{"formula": "c-In₂O₃", "case": "Ga_In-Fᵢ pair, charge 0, spin 1/2, on the In site with 6 O at a mean 2.18 Å, about C1 symmetry, nucleus: In with 6 O at 2.12 to 2.32 Å, 2.32 Å from the atom with the most spin", "xc": "r²SCAN on HSE06 geometries", "remark": "the isotropic part lacks core polarization", "A_iso(¹¹⁵In) [MHz]": -53.6, "¹¹⁵In dipolar hyperfine coupling T (A∥ = A_iso + 2T) [MHz]": -1.99}
{"formula": "InGaZnO₄", "sg": "P2/m", "case": "Zn_Ga-V_O pair, Ga and Zn ordered in rows, charge 0, spin 1/2, on the O site with 2 Ga and 2 Zn at a mean 1.99 Å, about Cs symmetry, nucleus: In with 6 O at 2.15 to 2.23 Å, 3.56 Å from the atom with the most spin, mean of 2 alike", "xc": "r²SCAN on HSE06 geometries", "remark": "this charge is never the stable one; the isotropic part lacks core polarization", "A_iso(¹¹⁵In) [MHz]": 75.6, "¹¹⁵In dipolar hyperfine coupling T (A∥ = A_iso + 2T) [MHz]": 1.17}
{"formula": "InP", "case": "P_In-P_In pair, charge -1, spin 1/2, about C1 symmetry, nucleus: In with 4 P at 2.54 to 2.66 Å, 4.39 Å from the atom with the most spin", "xc": "HSE06", "remark": "this charge is never the stable one; the isotropic part lacks core polarization", "A_iso(¹¹⁵In) [MHz]": 276, "¹¹⁵In dipolar hyperfine coupling T (A∥ = A_iso + 2T) [MHz]": 8.25}